{"compound": "Mo(110)-(2×1) with 0.5 ML of O in threefold hollow sites", "system": "surface Mo atom (bonded to O and 10 Mo, and to N of the adsorbate; 1.0 Å below the adsorbate-free surface's top heavy atom) beside the adsorbed product of the step SiMe3(NMe2) → SiMe3* + NMe2*, adsorbed at an areal density of 0.89/nm²", "method": "r2SCAN on r2SCAN+rVV10 geometries", "remark": "the product may have lower forms", "Bader charge on Mo in the ground state [e]": 0.64, "atoms-in-molecules (AIM) charge on Mo with the core vacancy present and its charge counted [e]": 0.19}